With rev-vdW-DF2, we obtain for the reaction Mo(EtCp)* + O* → Mo* + cyclo[C(CH2CH3)(O)CHCHCHCH]* on Mo(110) (remark: a lower path, on which other bonds change too, may exist) a Mo-C distance in the transition state (breaking bond) of 3.10 Å, a C-O distance in the transition state (forming bond) of 1.80 Å, a magnitude of the transition state's imaginary frequency (rigid slab) of 413 cm-1, a net Bader charge on the adsorbate in the transition state of -1.81 e and a zero-point correction to the forward barrier of 0.02 eV.